Calculated properties

Q: What does r2SCAN give for AuAgCs$_{2}$Te$_{2}$ (#187)?
A: The lowest ω$_{opt}$(Γ) (< 0 if imaginary) is 30.83 1/cm.